| Crystal | Symmetry | System | Functional | Remark | E_f [eV] |
|---|---|---|---|---|---|
| In2AlSb3 | P3m1 | neutral Sb vacancy (next to 4 In), 24-atom cell, from the pure elements | PBE+D3 | - | 2.16 |
| Ga4In2P3Sb3 | Pmm2, #25 | neutral antisite Ga on the Sb sublattice (site 2 of 2), vs. pure elements, 24 atoms/cell | PBEsol | - | 0.76 |
| GeSb2Se2Te2 | R-3m, #166 | neutral antisite Se on the Te sublattice, vs. pure elements, 28 atoms/cell | LAK | doubtful: it includes the strain energy of another functional's geometry | -0.17 |
| monoclinic LaTaO4 | P21/c | neutral Ta vacancy, 24-atom cell, from the pure elements | LDA | doubtful: it includes the strain energy of another functional's geometry | 14.40 |